Simulation summary

crystal; symmetry; case; theory; result
orthorhombic ZrTi2N3; Immm; (010) face; the study of adsorption in BEEF-vdW (on RPBE's structures); BEEF-vdW error estimate for E_ads(H) 0.17 eV
tetragonal HfPt8; I4/mmm; (301) face; the study of adsorption in BEEF-vdW (on RPBE's structures); "BEEF-vdW error estimate for E_ads(H) 0.07 eV; BEEF-vdW error estimate for E_ads(S) 0.25 eV; spread of the difference between the H* and S* binding energies across the BEEF-vdW ensemble 0.24 eV"
hexagonal Zr5CuBi3; P63/mcm; (10-10) face; the study of adsorption in BEEF-vdW (on RPBE's structures); BEEF-vdW error estimate for E_ads(H) 0.08 eV
cubic Zr4BN3; Pm-3m; (100) face; the study of adsorption in BEEF-vdW (on RPBE's structures); "BEEF-vdW error estimate for E_ads(H) 0.07 eV; BEEF-vdW ensemble standard deviation of the OH adsorption energy 0.30 eV; σ_BEEF-vdW(ΔE_ads(H) − ΔE_ads(OH)) 0.29 eV"
orthorhombic Zr4BN; Imma; (101) face; the study of adsorption in BEEF-vdW (on RPBE's structures); "BEEF-vdW error estimate for E_ads(H) 0.13 eV; BEEF-vdW ensemble standard deviation of the OH adsorption energy 0.34 eV; σ_BEEF-vdW(ΔE_ads(H) − ΔE_ads(OH)) 0.22 eV"
orthorhombic TaIr; Pmma; (100) face; the study of adsorption in BEEF-vdW (on RPBE's structures); BEEF-vdW error estimate for E_ads(H) 0.10 eV
monoclinic Y3NiRh; P21/m; (101) face, slab: large; the study of adsorption in BEEF-vdW (on RPBE's structures); BEEF-vdW error estimate for E_ads(H) 0.12 eV
orthorhombic Zr3CAs; Cmcm; (010) face, slab: large; the study of adsorption in BEEF-vdW (on RPBE's structures); BEEF-vdW error estimate for E_ads(H) 0.10 eV
Sc3Fe4Ge4; Immm; (001) surface; the study of adsorption in BEEF-vdW (on RPBE's structures); "BEEF-vdW error estimate for E_ads(H) 0.07 eV; BEEF-vdW error estimate for E_ads(N) 0.25 eV; spread of the difference between the H* and N* binding energies across the BEEF-vdW ensemble 0.23 eV"
orthorhombic V3GaO; Cmcm; (130) face; the study of adsorption in BEEF-vdW (on RPBE's structures); BEEF-vdW error estimate for E_ads(H) 0.08 eV
cubic Co2FeAl; Fm-3m; (110) face; the study of adsorption in BEEF-vdW (on RPBE's structures); "BEEF-vdW error estimate for E_ads(H) 0.08 eV; BEEF-vdW error estimate for E_ads(S) 0.16 eV; spread of the difference between the H* and S* binding energies across the BEEF-vdW ensemble 0.14 eV"
Hf6NiGa2; P-62m; (11-20) surface; the study of adsorption in BEEF-vdW (on RPBE's structures); "BEEF-vdW error estimate for E_ads(H) 0.06 eV; BEEF-vdW error estimate for E_ads(Cl) 0.18 eV; spread of the difference between the H* and Cl* binding energies across the BEEF-vdW ensemble 0.14 eV"
tetragonal Zr2Be2Zn; P4/mbm; (001) face, slab: large; the study of adsorption in BEEF-vdW (on RPBE's structures); BEEF-vdW error estimate for E_ads(H) 0.08 eV
tetragonal CoIn3; P42/mnm; (111) face; the study of adsorption in BEEF-vdW (on RPBE's structures); "BEEF-vdW error estimate for E_ads(H) 0.09 eV; BEEF-vdW ensemble standard deviation of the OH adsorption energy 0.15 eV; σ_BEEF-vdW(ΔE_ads(H) − ΔE_ads(OH)) 0.18 eV"
tetragonal CaNi4Ga8; I4/mmm; (100) face; the study of adsorption in BEEF-vdW (on RPBE's structures); "BEEF-vdW error estimate for E_ads(H) 0.22 eV; BEEF-vdW ensemble standard deviation of the CO adsorption energy 0.19 eV; σ_BEEF-vdW(ΔE_ads(H) − ΔE_ads(CO)) 0.34 eV"
orthorhombic molybdenum nickel boride; Immm; (112) face; the study of adsorption in BEEF-vdW (on RPBE's structures); "BEEF-vdW error estimate for E_ads(H) 0.07 eV; BEEF-vdW ensemble standard deviation of the CO adsorption energy 0.16 eV; σ_BEEF-vdW(ΔE_ads(H) − ΔE_ads(CO)) 0.10 eV"
trigonal Mg2Pt2Ga; P-3m1; (01-11) face, slab: large; the study of adsorption in BEEF-vdW (on RPBE's structures); "BEEF-vdW error estimate for E_ads(H) 0.12 eV; BEEF-vdW ensemble standard deviation of the CO adsorption energy 0.17 eV; σ_BEEF-vdW(ΔE_ads(H) − ΔE_ads(CO)) 0.07 eV"
Mn3Al2Ge; Cmmm; (131) surface; the study of adsorption in BEEF-vdW (on RPBE's structures); "BEEF-vdW error estimate for E_ads(H) 0.08 eV; BEEF-vdW error estimate for E_ads(N) 0.28 eV; spread of the difference between the H* and N* binding energies across the BEEF-vdW ensemble 0.24 eV"
monoclinic NiPdSi2; P21/m; (011) face; the study of adsorption in BEEF-vdW (on RPBE's structures); "BEEF-vdW error estimate for E_ads(H) 0.09 eV; BEEF-vdW ensemble standard deviation of the CO adsorption energy 0.11 eV; σ_BEEF-vdW(ΔE_ads(H) − ΔE_ads(CO)) 0.10 eV"
Pt9Cu3B5; P-62m; (10-10) surface, slab: large; the study of adsorption in BEEF-vdW (on RPBE's structures); "BEEF-vdW error estimate for E_ads(H) 0.10 eV; BEEF-vdW error estimate for E_ads(S) 0.23 eV; spread of the difference between the H* and S* binding energies across the BEEF-vdW ensemble 0.17 eV"
rhombohedral Ni3Si4; R-3m; (10-14) face; the study of adsorption in BEEF-vdW (on RPBE's structures); "BEEF-vdW error estimate for E_ads(H) 0.07 eV; BEEF-vdW error estimate for E_ads(S) 0.18 eV; spread of the difference between the H* and S* binding energies across the BEEF-vdW ensemble 0.19 eV"